Calculated properties

| crystal | functional | capture barrier for holes [eV] | rate coefficient for radiative electron capture [10⁻¹³ cm³/s] |
|---|---|---|---|
| GaN containing beryllium as an impurity | VASP (HSE06 on PBE+U geometries) | 0.00875 | 0.311 |